{"formula": "Hf2ZrS6", "sg": "C2/m", "case": "+3% biaxial strain in the (001) plane, other dimensions held", "xc": "PBE+D3(BJ)", "hole effective mass (harmonic mean over directions) [m_0]": 0.756, "strain energy [meV atom⁻¹]": 19.02, "mean in-plane normal stress in the tension-positive convention [GPa]": 4.542}
{"formula": "monoclinic Ga2Al5As7", "sg": "C2", "case": "+3% (100) biaxial strain", "xc": "DFT-PBE", "hole effective mass (harmonic mean over directions) [m_0]": 0.165}
{"formula": "NaCaLaBr6", "sg": "P312", "xc": "DFT-PBE", "hole effective mass (harmonic mean over directions) [m_0]": 1.232, "Voigt–Reuss–Hill shear modulus [GPa]": 8.81, "isotropic Young's modulus in the Voigt–Reuss–Hill (VRH) scheme [GPa]": 23.08, "elastic stiffness coefficient c11 [GPa]": 30.63, "elastic stiffness coefficient c12 [GPa]": 15.34}
{"formula": "HfTiO4", "sg": "Pc", "case": "-1.5% biaxial strain in the (010) plane", "xc": "DFT-PBEsol", "remark": "doubtful", "hole effective mass (harmonic mean over directions) [m_0]": 4.275}